According to r²SCAN, the (Y_Al + Zn_Al) complex in sapphire (alumina) (charge state -1) (remark: such values missed their lab check) has an initial-state O 1s core-level binding-energy shift relative to the perfect crystal (single atom 1.5 Å from the defect center, lower value of the 2 inequivalent sites at that distance) of -1.23 eV, an initial-state chemical shift of the oxygen 1s binding energy, referenced to the perfect lattice, for the atom with the higher value of 2 distinct kinds lying 1.5 Å from the centre of the defect of -0.91 eV, an initial-state O 1s core-level shift ΔEB with respect to the perfect crystal for the atom at 2.3 Å from the defect centre of -0.73 eV, an initial-state O 1s core-level shift ΔEB with respect to the perfect crystal for the atom at 2.4 Å from the defect centre of -0.63 eV, an initial-state O 1s core-level shift ΔEB with respect to the perfect crystal for the atom at 2.6 Å from the defect centre of -0.65 eV and an initial-state O 1s core-level shift ΔEB with respect to the perfect crystal for the atom at 2.8 Å from the defect centre of -0.64 eV.